Computed values

Li₃Ba₆I₁₄ (P3, No. 143); r²SCAN+rVV10; product of resistivity and electron mean free path along the least favourable axis: 717 ×10⁻¹⁶ Ω m²
W₂Ni₆Ru (C2/m, No. 12); r2SCAN meta-GGA; mean interband ε″ (800–2500 nm): 62